With PET-OMAD-S (machine-learned potential), we obtain for Ag3TlGa2Se6 (I-4) a B0 of 54 GPa.

With r2SCAN, we obtain for AgHg2GaS4 (I-42m) a B0 of 63 GPa.

Calculations on Ta3TiC2Pb2 (P3m1) (on the lattice of Ta3TiC2Ge2) with PBEsol yield a B0 of 318 GPa.

Calculations on Pd2AuAgSn4 (P-3m1) with HSE06 yield a B0 of 89 GPa.

With PBEsol, we obtain for Pd3Sb (Pm-3m) (on the lattice of Ni3Sb) a B0 of 548 GPa.

Calculations on Nb3WAl2C2 (P3m1) with HSE06 yield a B0 of 199 GPa.

With rVV10, we obtain for SnSTe (P2/m) a B0 of 32 GPa.

With PBEsol, we obtain for Cr4Co2CAs (P-3m1) a B0 of 232 GPa.